Calculated properties

According to HSE06, GaV2O5 (C2/c) has a theoretical band gap Eg of 1.99 eV.

At the HSE06 level, praseodymium tantalum oxide (Pr3TaO7) (No. 63) (remark: 4f levels left out) shows a theoretical band gap Eg of 4.97 eV.

At the r²SCAN level, titanium tungsten nitride (TiW3N4) (No. 221) shows a theoretical band gap Eg of 0.00 eV.

According to r²SCAN, PtAgCl2F4 (No. 12) has a theoretical band gap Eg of 0.00 eV.

According to HSE06, sodium copper chromium sulfide (NaCuCrS3) (No. 11) has a theoretical band gap Eg of 0.00 eV.

According to HSE06, Tl3OAt (No. 194) has a theoretical band gap Eg of 1.59 eV.

At the HSE06 level, Na3Th(CO3)4 (R32) shows a theoretical band gap Eg of 2.04 eV.

According to HSE06, AlCaIO6 (No. 163) has a theoretical band gap Eg of 5.06 eV.

According to r²SCAN+rVV10, Cs6SrI8 (R-3) has a theoretical band gap Eg of 4.28 eV.

At the HSE06 level, Ni2Te2BrCl (No. 25) shows a theoretical band gap Eg of 0.00 eV.

According to HSE06, Gd6ZnSi2S14 (P3) has a theoretical band gap Eg of 2.94 eV.

According to HSE06, rubidium copper scandium chloride (RbCuScCl6) (No. 5) has a theoretical band gap Eg of 2.88 eV.

According to HSE06, PdCs2TeO6 (No. 164) has a theoretical band gap Eg of 3.78 eV.

At the HSE06 level, CdRb4Si2O7 (No. 2) shows a theoretical band gap Eg of 3.89 eV.

According to HSE06, CsBaNpO4 (I4mm) has a theoretical band gap Eg of 2.78 eV.

According to HSE06, DyIBr2 (C2/m) (remark: 4f levels left out) has a theoretical band gap Eg of 4.16 eV.

According to HSE06, La6SiN4 (Cmcm) has a theoretical band gap Eg of 0.00 eV.

According to r²SCAN, intermetallic MnIrZn2 (No. 139) has a theoretical band gap Eg of 0.00 eV.

At the HSE06 level, Y2SrGeN4 (No. 63) shows a theoretical band gap Eg of 2.11 eV.

At the HSE06 level, francium yttrium copper sulfide (FrY2CuS4) (No. 63) shows a theoretical band gap Eg of 1.97 eV.

According to r²SCAN, iron gallium germanide (Fe8GaGe2) (No. 71) has a theoretical band gap Eg of 0.00 eV.

At the HSE06 level, terbium nickel iodide (Tb7NiI12) (No. 148) (remark: 4f levels left out) shows a theoretical band gap Eg of 0.29 eV.

At the r²SCAN level, ScMnFeGe2 (I-4m2) shows a theoretical band gap Eg of 0.00 eV.

At the HSE06 level, Ba2Mg2CuP3 (P63/mmc) shows a theoretical band gap Eg of 1.05 eV.

According to r²SCAN, CaLa5Zn6 (Cmmm) has a theoretical band gap Eg of 0.00 eV.

At the HSE06 level, AuBrF2 (No. 12) shows a theoretical band gap Eg of 2.66 eV.

At the HSE06 level, Sr2CoRhO6 (C2/m) shows a theoretical band gap Eg of 0.00 eV.

At the HSE06 level, lithium niobium osmium germanide (LiNbOsGe) (No. 216) shows a theoretical band gap Eg of 0.89 eV.

At the r²SCAN+rVV10 level, sodium thallium silver chloride (NaTlAg2Cl6) (No. 146) shows a theoretical band gap Eg of 1.10 eV.

At the HSE06 level, FeBa3SbO7 (No. 107) shows a theoretical band gap Eg of 2.47 eV.

At the HSE06 level, CrP2O7 (P21/c) shows a theoretical band gap Eg of 2.15 eV.

At the HSE06 level, intermetallic Pt2Ag3Au3 (No. 47) shows a theoretical band gap Eg of 0.00 eV.